Calculated properties

| crystal | symmetry | system | functional | remark | principal ⁹¹Zr hyperfine value (smallest in size) [MHz] | principal ⁹¹Zr hyperfine value (middle in size) [MHz] | principal ⁹¹Zr hyperfine value (largest in size) [MHz] |
|---|---|---|---|---|---|---|---|
| baddeleyite (zirconia) | - | Pd incorporated on the Zr sublattice (PdZr), charge -1, spin 1/2, about C1 symmetry, nucleus: Zr with 7 O at 2.00 to 2.32 Å, 3.94 Å from the atom with the most spin | HSE | hardly checked against measurements for such a metal; the isotropic part is numerically unsure by about 3 MHz; the isotropic part lacks core polarization | -4.15 | -4.97 | -8.57 |
| ordered Hf0.5Zr0.5O2 | Pc | Sc–H defect pair (Sc_Hf–H_i), polar orthorhombic phase, Hf and Zr in alternate (001) planes, charge -1, spin 1/2, about C1 symmetry, nucleus: Zr with 7 O at 2.05 to 2.25 Å, 3.54 Å from the atom with the most spin | HSE | hardly checked against measurements for such a metal; this charge is never the stable one; much of the isotropic part may be the PAW potential's error; the isotropic part is numerically unsure by about 3 MHz; the orbital term is left out, and may be large; the isotropic part lacks core polarization | -11.5 | -13.5 | -15.1 |
| zirconium silicate | I4_1/amd | F–P defect pair (FO–PSi), charge -1, spin 1/2, about C1 symmetry, nucleus: Zr with 1 F at 2.10 Å and 7 O at 2.17 to 2.33 Å, 3.47 Å from the atom with the most spin | HSE | hardly checked against measurements for such a metal; this charge is never the stable one; much of the isotropic part may be the PAW potential's error; the isotropic part is numerically unsure by about 3 MHz; the orbital term is left out, and may be large; the isotropic part lacks core polarization | 19.0 | 42.7 | 48.1 |